Cs2MgSn intermetallic in Cmcm, #63 / r2SCAN meta-GGA / work of adhesion to Mg(0001) by r2SCAN: 0.22 J/m² / energy of the interface with Mg(0001) by r2SCAN: 0.57 J/m² / wetting ratio with Mg(0001) by r2SCAN: 0.179
MgWRh2 intermetallic in Fm-3m, #225, partner: Mg(0001) / r2SCAN meta-GGA / work of adhesion to Mg(0001) by r2SCAN: 2.40 J/m²
ScGa in Cmcm, partner: Mg(0001), face: (1 1 1) / r2SCAN meta-GGA / work of adhesion to Mg(0001) by r2SCAN: 1.56 J/m² / wetting ratio with Mg(0001) by r2SCAN: 1.28 / energy of the interface with Mg(0001) by r2SCAN: 0.30 J/m²
SiB3 in Imma / r2SCAN meta-GGA / work of adhesion to Mg(0001) by r2SCAN: 1.21 J/m² / energy of the interface with Mg(0001) by r2SCAN: 1.46 J/m² / wetting ratio with Mg(0001) by r2SCAN: 0.99
Zr6CuO in P-1 / r2SCAN meta-GGA / work of adhesion to Mg(0001) by r2SCAN: 1.96 J/m² / energy of the interface with Mg(0001) by r2SCAN: 0.26 J/m² / wetting ratio with Mg(0001) by r2SCAN: 1.606
AcCu2Al5 intermetallic in Immm, #71 / r2SCAN meta-GGA / work of adhesion to Mg(0001) by r2SCAN: 1.38 J/m² / wetting ratio with Mg(0001) by r2SCAN: 1.132
Pr2InH2 (praseodymium indium hydride) in I4/mmm, #139 / r2SCAN meta-GGA / work of adhesion to Mg(0001) by r2SCAN: 1.14 J/m²
La8Pb5Ge (lanthanum lead germanide) in I-4, #82, partner: Mg(0001), face: (1 1 0) / r2SCAN meta-GGA / work of adhesion to Mg(0001) by r2SCAN: 1.16 J/m² / wetting ratio with Mg(0001) by r2SCAN: 0.948